Calculated properties

Compound, Symmetry, Theory, Result
monoclinic Cl8 Fe2 Pd1 Rb1, C2/m, r2SCAN+U+rVV10, average Bader volume of Rb 28.5 Å³; average Bader volume of Fe 11.1 Å³; average Bader volume of Pd 21.1 Å³; average Bader volume of Cl 30.6 Å³
orthorhombic P2 Re4 Th1, Cmmm, r2SCAN, number of 3p electrons per phosphorus atom in filled states 3.4; occupied P 3p band center relative to the Fermi level -5.60 eV
tetragonal Zn7 Zr1, P4/mmm, r2SCAN, lightness in the CIE L*a*b* color space 82; CIE a* 3; b* value -4; C* value in CIELAB color space 5
monoclinic Cu3 F5 O1, P2_1, r2SCAN, number of 3d electrons per copper atom in filled states 9.0; occupied Cu 3d band center relative to the Fermi level -2.72 eV; number of 2p electrons per oxygen atom in filled states 5.0; occupied O 2p band center relative to the Fermi level -2.69 eV; number of 2p electrons per fluorine atom in filled states 5.7; occupied F 2p band center relative to the Fermi level -4.66 eV
BaCu3Si2, C2/m, r2SCAN, Drude plasma frequency 3.61 eV; √⟨v_F²⟩ 5.31 ×10⁵ m/s; ρλ 21.3 ×10⁻¹⁶ Ω m²; lowest plasma frequency ωp 2.89 eV; plasma frequency along the direction where it is highest 4.47 eV; ρ0λ along the best axis 15.0 ×10⁻¹⁶ Ω m²
hexagonal K2 O3 Os1, P6_3/m, r2SCAN, magnitude of the spin contribution to the osmium magnetic moment in the presence of SOC 0.69 Bohr magnetons; magnitude of the spin contribution to the oxygen magnetic moment in the presence of SOC 0.18 Bohr magnetons
monoclinic Ag1 Ba1 Cl4 K1, P2_1/m, r2SCAN+rVV10, "m*h,b 0.80 m0; effective mass of holes in a direction inclined at 18° to [101] 24 m0; effective mass of holes in a direction inclined at 7° to [10−1] 38 m0"
Hg3Te2Br2, I213, r2SCAN+rVV10, incompressibility 23 GPa
rhombohedral Pd5 Pt3, R-3m, r2SCAN, Fermi-level DOS projected onto Pd 4d orbitals (per eV per Pd atom) 1.63; Fermi-level DOS projected onto Pt 5d orbitals (per eV per Pt atom) 1.58
triclinic Ba2 Fe3 H1 O22 P6, P-1, r2SCAN+U, minimum H–O interatomic distance 1.19 Å; minimum P–O interatomic distance 1.50 Å; minimum Fe–O interatomic distance 1.92 Å; minimum Ba–O interatomic distance 2.71 Å
hexagonal Bi1 Sc1, P6_3/mmc, r2SCAN+rVV10, number of 3d electrons per scandium atom in filled states 1.7; occupied Sc 3d band center relative to the Fermi level -2.01 eV; number of 6s electrons per bismuth atom in filled states 1.7; occupied Bi 6s band center relative to the Fermi level -10.94 eV; number of 6p electrons per bismuth atom in filled states 4.0; occupied Bi 6p band center relative to the Fermi level -2.46 eV
Ti3Ta3N, Fd-3m, r2SCAN, average Bader volume of Ti 11.5 Å³; average Bader volume of Ta 20.6 Å³; average Bader volume of N 13.1 Å³
tetragonal Ag1 Pd5 Te1, P4/mmm, r2SCAN, average net Bader charge per Pd atom -0.11 e; average net Bader charge per Ag atom 0.14 e; average net Bader charge per Te atom 0.42 e
orthorhombic Au3 Mg3 Zn2, Immm, r2SCAN, number of 5d electrons per gold atom in filled states 9.8; occupied Au 5d band center relative to the Fermi level -5.21 eV; number of 3d electrons per zinc atom in filled states 10; occupied Zn 3d band center relative to the Fermi level -7.88 eV
Mg2NiRh, P4/mmm, r2SCAN, Fermi-level DOS projected onto Ni 3d orbitals (per eV per Ni atom) 0.66; Fermi-level DOS projected onto Rh 4d orbitals (per eV per Rh atom) 0.38
LiBiB2O5, C2/c, r2SCAN, density of states effective mass for electrons 1.8 m0; 300 K effective density of conduction-band states NC 6.1e+19 per cm³; energy separation between the two lowest conduction bands 1.12 eV; hole effective mass 3.4 m0; mdh* 5.4 m0; effective density of states for holes at T = 300 K 3.1e+20 per cm³